Calculated properties

barium titanium iridium oxide Ba4TiIrO8 (Cmmm) by r²SCAN → effective mass of electrons 16.00 m_e
Cs2AuPS4 (Pbcm) by HSE → calculated direct gap Eg^dir 3.03 eV, calculated band gap including spin-orbit coupling 2.97 eV, calculated minimum vertical band gap in the presence of SOC 2.97 eV
Ba3Bi2ZnO9 (P-3m1) by r²SCAN → DOS at the Fermi level 0.093 per eV per atom
lithium scandium plutonium chloride LiScPuCl6 (P-31c) by r2SCAN+rVV10 → net spin moment 0.67 μB per atom